{"formula": "unfunctionalized TiN(100)", "case": "ordered monolayer of the thiol C18H38S (R-SH → RS* + ½ H2, R = octadecyl), grafting density 3.2 molecules/nm², 2 per simulation cell", "xc": "optB88-vdW on rev-vdW-DF2 geometries", "remark": "this kind of calculation missed its lab check; such changes were mostly too negative; noisy by about 0.05 eV", "ΔΦ [eV]": 0.69}
{"formula": "N on O's site in amorphous InGaZnO4 of low density (4.75 g/cm³)", "case": "at an O site originally bonded to Ga at 1.80 Å, Zn at 1.91 Å, Zn at 2.10 Å, Fermi level at the conduction band minimum, against ½N2 and ½O2", "xc": "r2SCAN meta-GGA", "remark": "a learned potential made the glass; not checked against measurements, and a related check on crystals missed; one site in one model", "defect formation energy, q = +1 [eV]": 5.72, "defect formation energy, q = -1 [eV]": 4.06}
{"formula": "nucleophilic cleavage by F⁻ of the Si–N bond in the Si(NH2)(OH)2-N(SiH3)2 cluster model of Si3N4 in aqueous media", "case": "3 extra explicit H2O, [etchant] = 1 M, associative pathway", "xc": "PBE0-D3(BJ)/SMD//B3LYP-D4", "remark": "this method missed its lab check; the change with temperature is unreliable; ωB97M-V's Si-N barriers are far below those from measured etch rates", "log10 of the reaction rate per bond in 1/s from the Eyring equation at 80 °C with 1 M etchant": -0.7}
{"formula": "isolated slab with 6 metal-atom layers built from bulk ferroelectric Pca21 HfO2 in the (100) orientation", "case": "polar axis along c, 2 NH3 adsorbed on each surface per 25 Å² cell", "xc": "one-shot HSE06 on r2SCAN+rVV10 orbitals and geometries", "remark": "not checked against measurements; it may have no barrier to the lower form; sensitive to the arrangement of H; only metastable; the k-mesh can miss a band edge", "ionisation potential averaged over the two faces [eV]": 4.93, "depth of the conduction band minimum below the vacuum level, averaged over both faces [eV]": 0.67, "calculated bandgap energy (counting any surface states) [eV]": 4.2}
{"formula": "atomic I adsorbed on Si-terminated TaSi2(10-12) precovered with 6.5 I per nm²", "case": "1.53 nm² surface supercell", "xc": "r2SCAN+rVV10//rev-vdW-DF2", "remark": "the same calculation in rev-vdW-DF2 missed its lab check on clean surfaces; the surface itself rearranges; the search may have missed a lower arrangement of the layer", "change in adsorption energy relative to the clean surface (positive = weaker binding) [eV]": 1.57}
{"formula": "GaSb", "sg": "F-43m", "case": "Ca on Ga's site at the coherent twin boundary on (111), a rotation twin, charge -1", "xc": "r2SCAN meta-GGA", "remark": "not checked against measurements", "dopant segregation energy at the site closest to the fault plane, taken from the side of the polar fault with the lower dopant energy, negative values meaning segregation is favored [eV]": -0.065, "minimum segregation energy over sites near the planar fault, for the side of the polar fault on which the defect has the lower energy, negative if bound to the fault [eV]": -0.085}
{"formula": "the gas-phase reaction BHF2 → BHF + F", "xc": "a collision-limit estimate on CCSD(T)//PBE0-D3(BJ)", "remark": "not checked against measurements", "log10 k∞ (s⁻¹), upper bound, 200 °C": -61.9, "log10 k∞ (s⁻¹), upper bound, 300 °C": -48.0, "log10 k∞ (s⁻¹), upper bound, 400 °C": -38.3}
{"formula": "the gas-phase dissociation Ru(CO)3(thf) → Ru(CO)2(thf) + CO", "case": "thf: tetrahydrofuran", "xc": "B2GP-PLYP-D3(BJ)//ωB97X-D3(BJ)", "remark": "not checked against measurements", "BDE at 0 K [eV]": 1.65}
{"formula": "chlorine atom replacing nickel at the Σ3 [1-10](112) symmetric tilt grain boundary in NiAl of CsCl type", "case": "Ni substitutional site, 2.4 Å off the boundary plane, 1 solute/0.80 nm²", "xc": "r2SCAN meta-GGA", "remark": "not checked against measurements", "energy change on moving the solute from a substitutional site in bulk NiAl to the segregation site [eV]": 0.16}
{"formula": "an isolated pair of neutral P and Cd atoms", "case": "lowest electronic state found, head-on collision, by centre-of-mass energy", "xc": "scalar-relativistic LDA", "remark": "not checked against measurements", "distance of closest approach at 1 eV [Å]": 1.901, "distance of closest approach at 3 eV [Å]": 1.762, "distance of closest approach at 10 eV [Å]": 1.539, "distance of closest approach at 30 eV [Å]": 1.289, "distance of closest approach at 100 eV [Å]": 1.015, "distance of closest approach at 300 eV [Å]": 0.790}
{"formula": "single Ge adatom on one-layer MoS2", "xc": "r2SCAN+rVV10", "remark": "not checked against measurements; functionals disagree on its spin", "adatom binding energy relative to the free atom (negative = bound) [eV]": -1.347}
{"formula": "bare TiSi2 (001) substrate (C54 phase)", "case": "surface Si atom (bonded to 3 Si and 2 Ti, and to O of the adsorbate; 0.6 Å above the adsorbate-free surface's top heavy atom) beside intact adsorbed RuO4, areal coverage of 0.64 per square nanometer", "xc": "PBEsol ΔSCF on r2SCAN+rVV10 geometries", "remark": "its lab check passed, but had no case like this; the thin slab distorts; the surface is metastable, as it has a lower form; partly dissociated, with a bond stretched by over 18%; at best metastable, as a reacted form is lower; a bond of the surface opens", "binding energy Eb of the silicon 2p3/2 level with respect to the Fermi energy after calibration to one experimental line [eV]": 100.00, "Si 2p3/2 relative binding energy (substrate line set to zero) [eV]": 0.85}
{"formula": "wurtzite GaN, 180° domain wall, (21-30) wall plane", "case": "IDB* inversion domain boundary, kinks every 2½ unit cells, wall step by motion of these kinks, biaxial strain of +5% normal to the c axis", "xc": "r2SCAN+rVV10", "average gallium bond length within a domain [Å]": 1.995, "mean bond length of Ga at the wall [Å]": 1.994, "d_mean(Ga) at the domain-wall-motion transition state [Å]": 2.001}
{"formula": "Si(100)-(2×1), with one OH and one H on each dimer, and every OH on the same side of the row", "case": "Mo atom (in MoO2; bonded to 2 O, and to 2 O of the surface) of the adsorbed product of the step O-H* + O-MoO2Cl* → (O)2MoO2* + HCl (earlier: MoO2Cl2 binds at O-H and loses Cl as HCl), coverage 0.85 per nm²", "xc": "PBEsol ΔSCF on r2SCAN+rVV10 geometries", "remark": "its lab check passed, but had no case like this; its calibration, in a metal, may not carry over; the product may have lower forms; less sure, as electrons probably drifted into a level that the hole pulls down; functionals disagree widely; less sure for a transition metal in a compound", "binding energy Eb of the molybdenum 3d5/2 level with respect to the vacuum level of the surface without adsorbates (calibrated to one measured line) [eV]": 235.69}
{"formula": "am-Ga2O3", "case": "O atom (bonded to 3 Ga; 2.94 Å from the defect) at an O vacancy holding one H (charge -1; as H on metal; the missing O was bonded to 3 Ga; nearest metals Ga at 1.3 Å, Ga at 1.8 Å, Ga at 2.5 Å, Ga at 3.0 Å and Ga at 3.1 Å)", "xc": "r2SCAN meta-GGA", "remark": "such values missed their lab check; a learned potential made the glass; metals trap two of the electrons, and in HSE06 such forms are almost never as stable as charge +1", "nuclear quadrupole coupling constant C_Q of ¹⁷O [MHz]": 5.08, "η (EFG)": 0.45}
{"formula": "one Fe atom on free-standing monolayer 1H-TaS2 with two S vacancies, one in each face and as close as they can be", "case": "where it lands", "xc": "rev-vdW-DF2", "remark": "the same calculation in r2SCAN+rVV10 missed its lab check", "distance from the sheet's mid-plane [Å]": 1.13}
{"formula": "CH3CCH/β-Mo2N(001) (mixed Mo/N termination)", "xc": "r2SCAN+rVV10//rev-vdW-DF2", "remark": "the same calculation in rev-vdW-DF2 missed its lab check on binding energies", "ΔG_ads (harmonic approximation, 200 °C, 10 Pa) [eV]": -1.70, "ΔG_ads (harmonic approximation, 300 °C, 10 Pa) [eV]": -1.42, "ΔG_ads (harmonic approximation, 400 °C, 10 Pa) [eV]": -1.15}
{"formula": "Y,Si-codoped m-HfO2 (P21/c), 12.5% Y and 6.25% Si per cation site, compensating V_O on 3.12% of O sites", "case": "0 GPa, Hf26Y4Si2O62 quasirandom supercell, single configuration", "xc": "r2SCAN+rVV10", "average QTAIM atomic charge of Y [e]": 2.25, "average QTAIM atomic charge of Hf [e]": 2.71, "average QTAIM atomic charge of Si [e]": 3.30, "average QTAIM atomic charge of O [e]": -1.39}
{"formula": "the gas-phase dissociation C2H⁺ → C2 + H⁺", "case": "parent molecule: ethynyl radical", "xc": "ωB97M-V//ωB97X-D3(BJ)", "remark": "not checked against measurements", "E_diss at 0 K [eV]": 6.97}
{"formula": "AlN(0001) with 75% F coverage relative to the top-layer Al sites", "case": "surface Al atom (bonded to 3 N and F; 1.8 Å below the adsorbate-free surface's top heavy atom) beside reacted AlMe2Cl (split into C2H6Al (on Al and F) and Cl (on Al)), areal coverage of 1.00 per square nanometer", "xc": "r2SCAN ΔSCF on r2SCAN+rVV10 geometries", "remark": "its lab check passed, but had no case like this; the slab has an unscreened polarization field; the slab's own field lowers the top's lines by roughly 0.55 eV against the substrate's; its calibration, in a metal, may not carry over; other products may be lower", "binding energy Eb of the aluminum 2p3/2 level with respect to the vacuum level of the surface without adsorbates (calibrated to one measured line) [eV]": 80.94}
{"formula": "a shorted capacitor of wurtzite GaN (0001) between N-ended TiN(111) electrodes", "case": "8 cation planes thick, rock-salt TiN strained to fit the film, abrupt single-domain model, at the interface that the polarization points toward", "xc": "r2SCAN+rVV10", "remark": "not checked against measurements; the electrode is strained by up to 6.6%; an electrode reconstructed", "2D density of Ga(film)···N(electrode) close contacts [per nm²]": 11.4, "length of the shortest contact between gallium in the film and nitrogen in the electrode [Å]": 1.94, "average Ga(film)–N(electrode) contact distance [Å]": 1.94, "2D density of Ga(film)···Ti(electrode) close contacts [per nm²]": 11.4, "length of the shortest contact between gallium in the film and titanium in the electrode [Å]": 3.35, "average Ga(film)–Ti(electrode) contact distance [Å]": 3.35}
{"formula": "Si on Ru's site in amorphous Ru70Ta30", "case": "mean over sites", "xc": "PBEsol on r2SCAN geometries", "remark": "not checked against measurements; a learned potential made the glass", "E_sub with μ_Si and μ_Ru set to the bulk elements [eV]": -1.37}
{"formula": "wurtzite-structure GaN with 8.33% of its cation sites occupied by Lu", "case": "(0001) film, εxx = εyy = -3%, single SQS cell (Ga44Lu4N48), single ferroelectric domain", "xc": "DFT (PBEsol)", "remark": "the same calculation in r2SCAN+rVV10 missed its lab check", "d33,f (clamped film, out-of-plane) [pm/V]": 1.16}
{"formula": "beta-Si3N4", "sg": "P63/m", "case": "interstitial Rh, net spin 1 μB at charge 0 and 0 μB at charge -1", "xc": "HSE06 hybrid DFT", "E(0/1-) - E_VBM [eV]": 3.87, "E_CBM - E(0/1-) [eV]": 1.90}
{"formula": "wurtzite Al0.67Sc0.33N with In on 8.33% of the cation sites", "case": "stress-free, one quasi-random Al28Sc16In4N48 cell", "xc": "DFT-LDA", "remark": "the same calculation in r2SCAN+rVV10 missed its lab check", "ε∞ (E ⊥ c)": 5.54, "ε∞ parallel to c": 5.86}
{"formula": "gas-phase reaction SiH3(OMe) → SiH4 + HCHO", "xc": "ωB97M(2)//PBE0-D3(BJ)", "remark": "not checked against measurements", "reaction enthalpy at 298 K [kJ/mol]": 166.9}
{"formula": "Si0.5Ge0.5(100)-(2×1), with one H on each dimer atom, then modified (H replaced by F: 3.3 per nm²)", "case": "recoil ejection of F from the surface, kick along the outward normal to the F atom, which has 1 F-Si bond to the surface and is outermost, 1.22 nm² cell at 0 K", "xc": "r2SCAN meta-GGA", "F–Si bond length to the surface before the recoil [Å]": 1.62, "net Bader charge of the kicked fluorine atom prior to recoil [e]": -0.86}
{"formula": "subsurface interstitial S under the Ir(111) surface", "case": "1.7 S atoms/nm², most stable site 2.15 to 4.3 Å deep", "xc": "BEEF-vdW on rescaled rev-vdW-DF2 geometries", "remark": "the same calculation in rev-vdW-DF2 missed its lab check on pure metals; a host atom moved far off its site", "sulfur absorption energy from H2S gas with release of H2 gas (positive = endothermic) [eV]": 4.23, "energy relative to the adsorbed state S* [eV]": 6.34}
{"formula": "zinc-blende CdTe", "sg": "F-43m", "case": "interstitial H, in the lowest form on its migration path", "xc": "DFT (PBEsol)", "remark": "not checked against measurements", "V_rel (q = +1, EF = VBM) [Å³]": 20.6, "relaxation volume for q = +1, EF at the CBM [Å³]": 31.9}
{"formula": "GaF3···CH3 pre-reaction complex for gas-phase abstraction leading to GaF2 + CH3F", "case": "multiplicity: doublet", "xc": "ωB97M-V//ωB97X-D3(BJ)", "remark": "not checked against measurements", "ΔH_298 with respect to the isolated reactants [kJ/mol]": -48.2}
{"formula": "reaction Ru(chd)(CO)3* → Ru(chd)(CO)2* + CO* on Ru(0001) precovered with 7.5 NH per nm²", "case": "1.59 nm² cell, chd: 1,3-cyclohexadiene", "xc": "optB88-vdW//rev-vdW-DF2", "remark": "the same calculation in rev-vdW-DF2 missed its lab check on clean surfaces' barriers; the top lies below the separated reactants or products", "activation barrier relative to the adsorbed reactant [eV]": -0.02, "ETS − E(gas-phase reactant) [eV]": -2.70, "ETS(covered) − ETS(clean), both relative to the gas phase [eV]": 0.64}
{"formula": "N2H4* + F* → NH2NH* + HF* over Mo(110) at an F precoverage of 10.7 per nm²", "case": "1.12 nm² surface supercell", "xc": "harmonic transition-state theory on r2SCAN+rVV10//rev-vdW-DF2", "remark": "the same calculation in rev-vdW-DF2 missed its lab check on clean surfaces' barriers; an adsorbed state may be short-lived; the layer has a lower arrangement that the search missed; the layer rearranges into a higher form than its reference, and a lower one may exist", "log10 of the site-normalized backward rate constant in s⁻¹ at unit coverages, 300 °C": 6.4}